First-principles data

We ran HSE06 on a silicon dopant on an aluminum site (Si(Al)) (site 1 of 3) in tetragonal Al₄Cu₃PdLa₂ in P4̄m2 (1 out of 16) (remark: doubtful: it includes the strain energy of another functional's geometry) and found that its ΔE_sub is -0.20 eV.
We ran AM05 on I substituting for Te in Y2Se2Te in Immm (1 in 7) (remark: doubtful: it includes the strain energy of another functional's geometry) and found that its ΔE_sub is 0.17 eV.
We ran rev-vdW-DF2 on an antimony dopant on a sulfur site (Sb(S)) (site 1 of 2) in tetragonal SnS in P4/m (1 out of 16) (remark: doubtful: it includes the strain energy of another functional's geometry) and found that its ΔE_sub is 1.69 eV.
When a nickel dopant on a cobalt site (Ni(Co)) in tetragonal Al₂Cu₂Co in I4mm (1 out of 5) is calculated with r²SCAN+rVV10 (remark: doubtful: it includes the strain energy of another functional's geometry), the ΔE_sub is -0.65 eV.
When an aluminum dopant on a silver site (Al(Ag)) in 3R-InAgO₂ (1 out of 16) is calculated with PET-OMat-S (machine-learned potential), the ΔE_sub is -1.79 eV.
When a manganese dopant on a silicon site (Mn(Si)) in chalcopyrite ZnSiP₂ in I4̄2d (1 out of 10) is calculated with PET-OMat-S (machine-learned potential), the ΔE_sub is 1.34 eV.
When a nickel dopant on an iron site (Ni(Fe)) (4-fold site) in tetragonal Fe₃B₂ in P4/mbm (1 out of 24) is calculated with PBEsol, the ΔE_sub is -0.01 eV.
When a sulfur dopant on a phosphorus site (S(P)) (site 1 of 2) in hexagonal Sc₄P₃Te in P6₃/mmc (1 out of 18) is calculated with MS1 (remark: doubtful: it includes the strain energy of another functional's geometry), the ΔE_sub is -0.94 eV.